compound & symmetry & system & theory & remark & result \\
\hline
dissociative electron capture by gaseous CH2FCH=CH2 to yield CH2FCHCH and H⁻ & - & parent molecule: 3-fluoropropene & ωB97M-V//ωB97X-D3(BJ) & not checked against measurements & 0 K thermochemical threshold energy 4.00 eV \\
gaseous Al(CH3CH(CH2)CH3)2(Me-amd) & - & Me-amd: N,N'-dimethylacetamidinate & PBE0-D3(BJ) & - & μD 3.49 D; E_HOMO -6.30 eV; calculated HOMO/LUMO gap, ΔE(H-L) 5.90 eV; zero-point correction 983.0 kJ mol⁻¹; standard molar entropy S°_m(298 K) 630 J/(mol K) \\
Σ13 (510)[001] symmetric tilt grain boundary in fluorite CoSi2 & - & - & r²SCAN + Landauer transport & this method missed its lab check on pure metals' clean boundaries & RA 1.53 fΩ m²; average electron reflection coefficient 54.9 %; Landauer–Büttiker conductance per unit area 0.3579 ×10¹⁵ S/m² \\
amorphous InGaZnO_x (In/Ga/Zn molar ratio 1/3/6) & - & Zn atom (bonded to 4 O; 3.67 Å from the defect) at an O vacancy holding two H (charge +2; as one H on metal and a hydroxyl; the missing O was bonded to 1 Ga and 3 Zn; nearest metals Ga at 1.8 Å, Zn at 2.1 Å, Zn at 2.3 Å, Zn at 2.8 Å and Zn at 3.3 Å) & r²SCAN & not checked against measurements; a learned potential made the glass; the structure isn't a minimum in HSE06; without the cell's charged background, about 0.2 eV higher per unit of positive charge; with the core hole its sign may differ & initial-state Zn 1s core-level binding energy shift relative to the Zn average in the defect-free film -0.21 eV; ΔEB(Zn 1s, initial state) with respect to the same site in the defect-free cell -0.04 eV \\
formation of Al(N(CH3)2)3Cl* and TaCl4* from Al(N(CH3)2)3* and TaCl5* on the Al termination of Al3Ta(110) & - & - & harmonic transition-state theory on rev-vdW-DF2 & this method missed its lab check on barriers & log10 k_fwd (s⁻¹ per site, unit coverages) at 200 °C -0.1; log10 k_fwd (s⁻¹ per site, unit coverages) at 300 °C 2.3; log10 k_fwd (s⁻¹ per site, unit coverages) at 400 °C 3.9 \\
alpha-quartz SiO2 & #154 & Hg_Si center, total magnetic moment 1 μB for q = -1 and 0 μB for q = -2, metastable configuration at q = -2 & HISS & such values missed their lab check & vertical emission energy for radiative electron capture at charge state -1 3.51 eV; Franck-Condon photoionization energy for electron release from charge -2 5.48 eV; vertical emission energy for radiative hole capture at charge state -2 3.49 eV; E_opt (vertical), hole photoionization to the valence band from charge -1 5.47 eV \\
amorphous InGaZnO_x (In/Ga/Zn molar ratio 5/1/6) & - & O atom (of a hydroxyl; neighbours Zn at 2.05 Å (which has 4 O), In at 2.37 Å (5 O), In at 2.41 Å (6 O); H at 0.970 Å; 0.97 Å from the defect) at interstitial H (charge -1; as a hydroxyl; nearest metals Zn at 2.4 Å, Zn at 2.5 Å, In at 2.6 Å, In at 2.6 Å and In at 3.1 Å) & r²SCAN & not checked against measurements; a learned potential made the glass; it may ionize in a larger cell; metals trap two of the electrons, and in HSE06 such forms are almost never as stable as charge +1; includes a lasting rearrangement of the glass; without the cell's charged background, about 0.2 eV higher per unit of positive charge; with the core hole its sign may differ & initial-state O 1s core-level binding energy shift relative to the O average in the defect-free film 0.48 eV; ΔEB(O 1s, initial state) with respect to the same site in the defect-free cell 0.63 eV \\
W guest atoms at the symmetric (11-23)[1-100] tilt boundary of hcp Ru & - & on Ru sites, solute coverage 3.63 atoms/nm² & PBEsol + Landauer transport & the same calculation in r2SCAN missed its lab check on pure metals' clean boundaries; may not be converged & excess specific resistance relative to the clean boundary 0.023 fΩ m²; RA 0.671 fΩ m²; average electron reflection coefficient 53.7 %; Landauer–Büttiker conductance per unit area 0.8011 ×10¹⁵ S/m² \\
MoF3 adsorbed on Si-terminated Mo3Si(110) & - & - & detailed balance with unit sticking on optB88-vdW//rev-vdW-DF2 & the same calculation in rev-vdW-DF2 missed its lab check on binding energies & log10 k_des (s⁻¹) at 200 °C -20.7; log10 k_des (s⁻¹) at 300 °C -14.0; log10 k_des (s⁻¹) at 400 °C -9.3 \\
Hf0.5Zr0.5O2 in the tetragonal P42/nmc phase with 6.25% gallium and 6.25% tantalum substitution on the cation sublattice & - & zero stress, one Hf14Zr14Ga2Ta2O64 special quasirandom structure (SQS) & r²SCAN & not checked against measurements; the tetragonal cell is distorted, and is tetragonal only on average; the cell is held, and may deform if free & average high-frequency dielectric constant ε∞ 4.79 \\
single Ru adatom on diamond(111), with one H on each top C atom & - & - & transition-state theory on rev-vdW-DF2 & the same calculation in r2SCAN+rVV10 missed its lab check on barriers; it has partly or wholly broken a bond of the surface; assumes that the spin changes freely along the path; the prefactor is assumed, and may be tenfold off & Γ_hop per path in the easiest direction at 25 °C 2.7e+07 s⁻¹; Γ_hop per path in the easiest direction at 100 °C 4.1e+08 s⁻¹; Γ_hop per path in the easiest direction at 250 °C 9.6e+09 s⁻¹; Γ_hop per path in the easiest direction at 400 °C 5.9e+10 s⁻¹ \\
C14 ReBe2 & - & - & r²SCAN + Boltzmann transport & this method missed its lab check & a-axis phonon-limited resistivity at 373 K 22.7 micro-ohm cm; ρph along the c axis at 373 K 15.6 micro-ohm cm; ρph,avg at 373 K (average over directions) 19.7 micro-ohm cm \\